formula  symmetry  system  functional  density of states within about 0.4 eV of the Fermi level [states/eV per atom]
C15 HfMo2  -  -  r2SCAN  0.532
ScZr4Se8  R-3m  neutral vacancy on the selenium sublattice (4-fold site), calculated in a cell of 26 atoms  r2SCAN+D3(BJ)  0.424